First-principles data

At the r²SCAN level, interstitial H in InAlP2 (P-4m2) shows a nearest-neighbor H-P distance (charge state +1) of 1.40 Å and a nearest-neighbor H-Al distance (charge state -1) of 1.83 Å.